DFT results

With r2SCAN with spin–orbit coupling, we obtain for Fe4Pd5Pt2 [C2/m] an orbital magnetic moment of platinum with spins along the b axis of 0.111 μ_B and a Pt orbital moment for magnetization along [1 0 −0.58] of 0.109 μ_B. Calculations on orthorhombic Fe6CoIr [No. 65] with r2SCAN with spin–orbit coupling yield a m_orb(Ir) for M ∥ c of 0.071 μ_B, an orbital magnetic moment of cobalt with spins along the b axis of 0.069 μ_B and an orbital magnetic moment of iridium with spins along the b axis of 0.070 μ_B. With r2SCAN with spin–orbit coupling, we obtain for tetragonal TaCo2Ni [No. 119] a m_orb(Ta) for M ∥ c of 0.016 μ_B, an orbital magnetic moment of tantalum with spins along the a axis of 0.005 μ_B and an orbital magnetic moment of nickel with spins along the a axis of -0.008 μ_B. With r2SCAN with spin–orbit coupling, we obtain for trigonal VCrP2 [No. 164] a μ_orb of Cr (spins ∥ [1 2 −3]) of -0.012 μ_B and an orbital magnetic moment of chromium with spins along the a axis of -0.010 μ_B. With r2SCAN with spin–orbit coupling, we obtain for MnPd9Sn2 [P4/mmm] a m_orb(Mn) for M ∥ c of 0.015 μ_B and an orbital magnetic moment of manganese with spins along the a axis of 0.015 μ_B. Calculations on tetragonal GdBi2O4Cl [No. 123] with r2SCAN with spin–orbit coupling yield a m_orb(Gd) for M ∥ c of 0.016 μ_B and a μ_orb of Gd (spins ∥ [110]) of 0.016 μ_B. With r2SCAN with spin–orbit coupling, we obtain for rhombohedral bismuth ferrite [No. 148] a Fe orbital moment for magnetization along [−0.01 1 0.17] of 0.019 μ_B, an O orbital moment for magnetization along [−0.01 1 0.17] of -0.007 μ_B and a Fe orbital moment for magnetization along [1 0.49 0.01] of 0.014 μ_B. Calculations on orthorhombic Ni6RhPt5 [No. 71] with r2SCAN with spin–orbit coupling yield an orbital magnetic moment of rhodium with spins along the b axis of 0.049 μ_B and an orbital magnetic moment of rhodium with spins along the a axis of 0.071 μ_B. Calculations on trigonal Tl2FePd3S6 [No. 164] with r2SCAN with spin–orbit coupling yield a Fe orbital moment for magnetization along [0.03 −0.03 1] of 0.044 μ_B and a μ_orb of Fe (spins ∥ [110]) of 0.046 μ_B. Calculations on tetragonal TaFe2Pd9 [No. 123] with r2SCAN with spin–orbit coupling yield a m_orb(Fe) for M ∥ c of 0.061 μ_B and an orbital magnetic moment of iron with spins along the a axis of 0.065 μ_B. Calculations on monoclinic Cu2MnSnSe3S [No. 8] with r2SCAN with spin–orbit coupling yield a Mn orbital moment for magnetization along [0.66 0.03 1] of 0.011 μ_B and a Mn orbital moment for magnetization along [0.19 1 −0.16] of 0.009 μ_B. Calculations on orthorhombic FeCoAlB2 [No. 38] with r2SCAN with spin–orbit coupling yield an orbital magnetic moment of iron with spins along the a axis of 0.022 μ_B, an orbital magnetic moment of aluminum with spins along the a axis of -0.003 μ_B, a m_orb(Fe) for M ∥ c of 0.009 μ_B and a m_orb(Al) for M ∥ c of -0.001 μ_B. Calculations on NiPt9Sn2 [P4/mmm] with r2SCAN with spin–orbit coupling yield a m_orb(Ni) for M ∥ c of 0.030 μ_B. With r2SCAN with spin–orbit coupling, we obtain for tetragonal MoMn2GaN [No. 123] a m_orb(Mn) for M ∥ c of 0.021 μ_B and a μ_orb of Mn (spins ∥ [110]) of 0.027 μ_B. With r2SCAN with spin–orbit coupling, we obtain for Mn2Al3 [I4/mmm] a m_orb(Mn) for M ∥ c of 0.018 μ_B and an orbital magnetic moment of manganese with spins along the a axis of 0.014 μ_B. With r2SCAN with spin–orbit coupling, we obtain for orthorhombic Zr2Co3Ni4 [No. 69] an orbital magnetic moment of zirconium with spins along the b axis of -0.011 μ_B.